With PBE0-D3(BJ)//ωB97X-D3(BJ), we obtain for the ionizing collision of an electron with a free CoOCl molecule producing CoO + Cl⁺ + 2e (remark: not checked against measurements) a thermodynamic threshold energy at 0 K of 17.10 eV.
With CCSD(T)//ωB97X-D3(BJ), we obtain for dissociative electron attachment to gas-phase RhFCl₂ yielding F⁻ and RhCl₂ (remark: not checked against measurements) a thermodynamic threshold energy at 0 K of -0.44 eV.
With r2SCAN-D4//ωB97X-D3(BJ), we obtain for the ionizing collision of an electron with a free HfO(OH)₂ molecule producing Hf(OH)₂ + O⁺ + 2e (remark: not checked against measurements) a thermodynamic threshold energy at 0 K of 21.11 eV.
With r2SCAN-D4//ωB97X-D3(BJ), we obtain for the gas-phase dissociative ionization e⁻ + TiCpCl3 → TiCl3 + Cp⁺ + 2 e⁻ (remark: not checked against measurements) a thermodynamic threshold energy at 0 K of 11.41 eV.
Calculations on the F⁻ + SbF₄⁺ ion-pair channel of gas-phase SbF₅ under electron impact with CCSD(T)//ωB97X-D3(BJ) (remark: not checked against measurements) yield a thermodynamic threshold energy at 0 K of 10.80 eV.
Calculations on the gas-phase ionizing electron–SnFI₂ collision yielding F + SnI₂⁺ + 2e with the ion in a rearranged structure with CCSD(T)//ωB97X-D3(BJ) (remark: not checked against measurements) yield a thermodynamic threshold energy at 0 K of 11.91 eV.
With PBE0-D3(BJ)//ωB97X-D3(BJ), we obtain for the gas-phase dissociative ionization e⁻ + ZrEtCl3 → ZrEtCl2⁺ + Cl + 2 e⁻ (remark: not checked against measurements) a thermodynamic threshold energy at 0 K of 11.78 eV.
With ωB97M-V//ωB97X-D3(BJ), we obtain for the gas-phase dissociative electron attachment e⁻ + SiMe2(NMe2)2 → SiMe(NMe2)2 + CH3⁻ (remark: not checked against measurements) a thermodynamic threshold energy at 0 K of 3.96 eV.
Calculations on the gas-phase dissociative electron attachment e⁻ + CF3C≡CH → CF2CCH + F⁻ (parent molecule: 3,3,3-trifluoropropyne) with B2GP-PLYP-D3(BJ)//ωB97X-D3(BJ) (remark: not checked against measurements) yield a thermodynamic threshold energy at 0 K of 1.58 eV.
With ωB97M-V//ωB97X-D3(BJ), we obtain for dissociative electron attachment to gas-phase SnCl₃(NCO) yielding Cl⁻ and SnCl₂(NCO) (remark: not checked against measurements) a thermodynamic threshold energy at 0 K of 0.01 eV.
With ωB97M-V//ωB97X-D3(BJ), we obtain for the reaction SF₂Cl(g) + e⁻ → SF₂⁻(g) + Cl(g) (remark: not checked against measurements) a thermodynamic threshold energy at 0 K of -0.37 eV.
With ωB97M-V//ωB97X-D3(BJ), we obtain for the gas-phase DEA channel MgCl(NH₂) + e⁻ → MgCl + NH₂⁻ (remark: not checked against measurements) a thermodynamic threshold energy at 0 K of 2.94 eV.
Calculations on the gas-phase dissociative electron attachment e⁻ + Sn(NMe2)2 → Sn(NMe2)⁻ + NMe2 with ωB97M-V//ωB97X-D3(BJ) (remark: not checked against measurements) yield a thermodynamic threshold energy at 0 K of 1.89 eV.
Calculations on the gas-phase dissociative ionization e⁻ + InHMe2 → InHMe + CH3⁺ + 2 e⁻ with PBE0-D3(BJ)//ωB97X-D3(BJ) (remark: not checked against measurements) yield a thermodynamic threshold energy at 0 K of 12.61 eV.
Calculations on the dissociative (e,2e) ionization of gas-phase AlF(NH₂) to NH₂⁺ and neutral AlF with CCSD(T)//ωB97X-D3(BJ) (remark: not checked against measurements) yield a thermodynamic threshold energy at 0 K of 13.46 eV.
Calculations on gas-phase S⁺ formation via e⁻ + SeS → Se + S⁺ + 2e⁻ with PBE0-D3(BJ)//ωB97X-D3(BJ) (remark: not checked against measurements) yield a thermodynamic threshold energy at 0 K of 14.38 eV.
Calculations on the ionizing collision of an electron with a free TiCl₄(AsH₃) molecule producing TiCl₃(AsH₃) + Cl⁺ + 2e with ωB97M-V//ωB97X-D3(BJ) (remark: not checked against measurements) yield a thermodynamic threshold energy at 0 K of 16.07 eV.
With B2GP-PLYP-D3(BJ)//ωB97X-D3(BJ), we obtain for the gas-phase dissociative ionization e⁻ + MnBr2 → MnBr⁺ + Br + 2 e⁻ (remark: not checked against measurements) a thermodynamic threshold energy at 0 K of 11.64 eV.
With PBE0-D3(BJ)//ωB97X-D3(BJ), we obtain for the gas-phase dissociative electron attachment e⁻ + Nb(OEt) → Nb⁻ + OEt (remark: not checked against measurements; an atom's spin-orbit lowering may be too small; a structure keeps a stray imaginary mode) a thermodynamic threshold energy at 0 K of 3.52 eV.
With r2SCAN-D4//ωB97X-D3(BJ), we obtain for the GaI⁺ + I + 2e⁻ channel in electron ionization of gaseous GaI₂ (remark: not checked against measurements) a thermodynamic threshold energy at 0 K of 10.33 eV.
Calculations on the gas-phase dissociative ionization e⁻ + SiF2(NH2)2 → SiF(NH2)2⁺ + F + 2 e⁻ with CCSD(T)//ωB97X-D3(BJ) (remark: not checked against measurements) yield a thermodynamic threshold energy at 0 K of 13.45 eV.
With PBE0-D3(BJ)//ωB97X-D3(BJ), we obtain for dissociative electron attachment to gas-phase MoO(OH)₂ yielding O⁻ and Mo(OH)₂ (remark: not checked against measurements; a ground state's spin is unsure) a thermodynamic threshold energy at 0 K of 5.15 eV.
With PBE0-D3(BJ)//ωB97X-D3(BJ), we obtain for the Si(SiCl₃)Cl⁺ + Cl + 2e⁻ channel in electron ionization of gaseous Si(SiCl₃)Cl₂ (remark: not checked against measurements) a thermodynamic threshold energy at 0 K of 11.96 eV.
With ωB97M-V//ωB97X-D3(BJ), we obtain for the gas-phase dissociative ionization e⁻ + OsH4 → OsH3⁺ + H + 2 e⁻ (remark: not checked against measurements) a thermodynamic threshold energy at 0 K of 11.37 eV.